Simulation summary

[r2SCAN] amorphous Ga-Zn oxide (Ga:Zn = 1:1), Ga atom (bonded to 4 O; 2.50 Å from the defect) at interstitial H (charge -1; as a hydroxyl; nearest metals Zn at 2.5 Å, Ga at 2.5 Å, Zn at 2.5 Å, Ga at 2.6 Å and Ga at 3.0 Å) (remark: not checked against measurements; a learned potential made the glass; metals trap two of the electrons; includes a lasting rearrangement of the glass; without the cell's charged background, about 0.2 eV higher per unit of positive charge; with the core hole its sign may differ): initial-state Ga 1s binding-energy shift (relative to its element's mean in the defect-free film) = 0.02 eV, initial-state Ga 1s binding-energy shift (relative to the same atom without the defect) = 0.34 eV
[r2SCAN] amorphous InGaO_x (In/Ga = 1/5), Ga atom (bonded to 5 O; 3.86 Å from the defect) at an O vacancy holding one H (charge +1; as H on metal; the missing O was bonded to 1 In and 2 Ga; nearest metals Ga at 1.7 Å, In at 2.2 Å, Ga at 2.8 Å, Ga at 3.0 Å and Ga at 3.3 Å) (remark: not checked against measurements; a learned potential made the glass; includes a lasting rearrangement of the glass; without the cell's charged background, about 0.2 eV higher per unit of positive charge; with the core hole its sign may differ): initial-state Ga 1s binding-energy shift (relative to its element's mean in the defect-free film) = 0.29 eV, initial-state Ga 1s binding-energy shift (relative to the same atom without the defect) = 0.05 eV
[r2SCAN] amorphous In-Ga-Zn oxide (In:Ga:Zn = 1:4:1), Ga atom (neighbours O at 1.86, 1.87 and 1.88 Å; H at 1.58 Å; nearest metal Ga at 3.03 Å; 1.58 Å from the defect) at an O vacancy holding one H (charge -1; as H on metal; the missing O was bonded to 1 In and 2 Ga; nearest metals Ga at 1.8 Å, Ga at 2.0 Å, In at 2.5 Å, Zn at 3.3 Å and Ga at 3.4 Å) (remark: not checked against measurements; a learned potential made the glass; it may ionize in a larger cell; metals trap two of the electrons, and in HSE06 such forms are almost never as stable as charge +1; without the cell's charged background, about 0.2 eV higher per unit of positive charge; with the core hole its sign may differ): initial-state Ga 1s binding-energy shift (relative to its element's mean in the defect-free film) = 0.38 eV, initial-state Ga 1s binding-energy shift (relative to the same atom without the defect) = 0.29 eV
[r2SCAN] amorphous Ga2O3, Ga atom (bonded to 5 O; to 4 O without the defect; 3.78 Å from the defect) at interstitial H (charge -1; as a hydroxyl; nearest metals Ga at 2.5 Å, Ga at 2.5 Å, Ga at 2.8 Å, Ga at 2.9 Å and Ga at 3.1 Å) (remark: not checked against measurements; a learned potential made the glass; metals trap two of the electrons; without the cell's charged background, about 0.2 eV higher per unit of positive charge; with the core hole its sign may differ): initial-state Ga 1s binding-energy shift (relative to its element's mean in the defect-free film) = -0.10 eV, initial-state Ga 1s binding-energy shift (relative to the same atom without the defect) = -0.05 eV